At the r2SCAN level, Cs5Mo4AsO16 [P-1, No. 2] (non-spin-polarized) shows a crystal density of 4.29 g/cm³ and an atomisation energy per atom of 5.00 eV/atom.